DFT results

Crystal	Symmetry	Functional	Bulk modulus B_0 [GPa]
HfTiCu4	Cmmm	r2SCAN	148
HfCuSi	No. 139	r2SCAN	160
Sr2Mg5Zn5	No. 47	r2SCAN	42
Na4Al3Ge3O12Br	No. 218	r2SCAN	57